- LiSrAgSiS4 (I-4): r2SCAN meta-GGA Eb (hydrogenic acceptor) 128.8 meV, orbit radius of an acceptor-bound hole in the hydrogenic model 5.8 Å, donor level depth EC − ED (hydrogenic model) 84.5 meV, effective Bohr radius of a hydrogenic donor 8.7 Å, static dielectric constant for point-charge screening 10.1
- Ag2PbHgSeS3 (Cm): HSE06 hybrid DFT computed band gap 0.00 eV
- Zr3NbC4 (R-3m): r2SCAN meta-GGA formation enthalpy -0.92 eV per atom
- ThNbGe2 (Pnma), (1 1 2) surface: r2SCAN+rVV10 vacuum work function 4.07 eV
- TlAg16Mg7O32 (I-4): r2SCAN meta-GGA net magnetization 0.00 Bohr magnetons per atom
- Hf2Zr2C3 (C2/m): r2SCAN meta-GGA computed band gap 0.00 eV
- ZnAlSbTe (R3m), (11-20) surface: the study of adsorption in HSE06+D4 (starting from r2SCAN+rVV10's structures) ΔE_ads of H (HSE06-D4) 0.38 eV
- BaPd3Ag2 (Cmmm), (2 0 1) surface: r2SCAN meta-GGA vacuum work function 3.69 eV